Simulation summary

V solute at the Σ5(210)[001] STGB in bcc Mo (substituting for Mo 2.4 Å from the boundary plane, one solute atom per 0.89 nm²) was studied in DFT (r2SCAN) (remark: this method missed its lab check), where its energy change on moving the solute from a substitutional site in bulk Mo to the segregation site equals 0.01 eV.